| Compound | Case | Method | Remark | Thermochemical threshold energy at 0 K [eV] |
|---|---|---|---|---|
| the gas-phase dissociative electron attachment e⁻ + AsFBr2 → AsBr2 + F⁻ | - | CCSD(T)//ωB97X-D3(BJ) | not checked against measurements | 1.10 |
| gas-phase dissociative electron attachment e⁻ + Mo(NtBu)2Me → Mo(NtBu)Me⁻ + NtBu | - | ωB97M-V//ωB97X-D3(BJ) | not checked against measurements | 3.71 |
| gas-phase electron-impact dissociative ionization e + AsO2I → AsO2⁺ + I + 2e | - | B2GP-PLYP-D3(BJ)//ωB97X-D3(BJ) | not checked against measurements | 12.31 |
| dissociative electron attachment to gas-phase CClBrI yielding I⁻ and CClBr | - | ωB97M-V//ωB97X-D3(BJ) | not checked against measurements | -1.35 |
| gas-phase ion-pair formation e⁻ + SeMeCl → SeMe⁺ + Cl⁻ + e⁻ | - | ωB97M-V//ωB97X-D3(BJ) | not checked against measurements | 7.87 |
| the gas-phase dissociative ionization e⁻ + PHF → PF + H⁺ + 2 e⁻ | - | PBE0-D3(BJ)//ωB97X-D3(BJ) | not checked against measurements | 16.64 |
| gas-phase ion-pair formation e⁻ + GaMeBr → GaMe⁺ + Br⁻ + e⁻ | - | CCSD(T)//ωB97X-D3(BJ) | not checked against measurements | 6.91 |
| gas-phase dissociative ionization e⁻ + GaMe2(AsH3) → GaMe2 + AsH3⁺ + 2 e⁻ | - | B2GP-PLYP-D3(BJ)//ωB97X-D3(BJ) | not checked against measurements | 9.90 |
| the gas-phase dissociative electron attachment e⁻ + MnO3 → MnO2 + O⁻ | - | B2GP-PLYP-D3(BJ)//ωB97X-D3(BJ) | not checked against measurements; the double hybrid and the other functionals disagree; spin-contaminated | 5.01 |
| the gas-phase dissociative electron attachment e⁻ + AsH(OH) → AsH + OH⁻ | - | CCSD(T)//ωB97X-D3(BJ) | not checked against measurements | 1.45 |
| gas-phase ion-pair formation e⁻ + ZnMe(dmae) → Zn(dmae)⁺ + CH3⁻ + e⁻ | dmae: 2-dimethylaminoethoxo | B2GP-PLYP-D3(BJ)//ωB97X-D3(BJ) | not checked against measurements | 9.70 |
| the gas-phase dissociative ionization e⁻ + MoCl3(PMe3)2 → MoCl3(PMe3) + PMe3⁺ + 2 e⁻ | - | PBE0-D3(BJ)//ωB97X-D3(BJ) | not checked against measurements; a ground state's spin is unsure | 9.17 |
| gas-phase dissociative electron attachment e⁻ + ZrCl3(NEt2) → ZrCl3 + NEt2⁻ | - | B2GP-PLYP-D3(BJ)//ωB97X-D3(BJ) | not checked against measurements | 3.38 |
| electron-attachment-induced dissociation of gaseous CuI into Cu⁻ and a neutral iodine atom | - | r2SCAN-D4//ωB97X-D3(BJ) | not checked against measurements; includes a large, rough spin-orbit shift | 1.60 |
| dissociative electron attachment to gas-phase SeH(SiH3) yielding H⁻ and Se(SiH3) | - | B2GP-PLYP-D3(BJ)//ωB97X-D3(BJ) | not checked against measurements | 2.66 |
| the gas-phase ion-pair formation e⁻ + W(CO)2(N2) → W(CO)2⁻ + N2⁺ + e⁻ | - | B2GP-PLYP-D3(BJ)//ωB97X-D3(BJ) | not checked against measurements | 15.54 |
| the gas-phase ion-pair formation e⁻ + HfH(NMe2) → HfH⁺ + NMe2⁻ + e⁻ | - | CCSD(T)//ωB97X-D3(BJ) | not checked against measurements; the spin-orbit correction may lower a closed shell slightly too much | 10.51 |
| the gas-phase dissociative electron attachment e⁻ + SiCl2(SH) → SiCl2⁻ + SH | - | r2SCAN-D4//ωB97X-D3(BJ) | not checked against measurements | 0.92 |
| gas-phase dissociative electron attachment e⁻ + SnH3(tBu) → SnH2(tBu)⁻ + H | - | B2GP-PLYP-D3(BJ)//ωB97X-D3(BJ) | not checked against measurements | 1.31 |
| the gas-phase ion-pair formation e⁻ + FeCpEt(CO) → FeCp(CO)⁺ + C2H5⁻ + e⁻ | - | ωB97M-V//ωB97X-D3(BJ) | not checked against measurements; a ground state's spin is unsure | 8.88 |
| F-loss channel forming SO2F⁻ in DEA to gaseous SO2F2 | - | ωB97M-V//ωB97X-D3(BJ) | not checked against measurements | 0.62 |
| the gas-phase dissociative ionization e⁻ + MoCl2(NCMe) → MoCl2⁺ + MeCN + 2 e⁻ | NCMe: acetonitrile | CCSD(T)//ωB97X-D3(BJ) | not checked against measurements; some of this molecule's thresholds have a large triples correction | 10.34 |
| gas-phase dissociative ionization e⁻ + BHMe → BMe + H⁺ + 2 e⁻ | - | r2SCAN-D4//ωB97X-D3(BJ) | not checked against measurements | 17.08 |
| gas-phase dissociative electron attachment e⁻ + GeHMe → GeMe + H⁻ | - | ωB97M-V//ωB97X-D3(BJ) | not checked against measurements | 2.12 |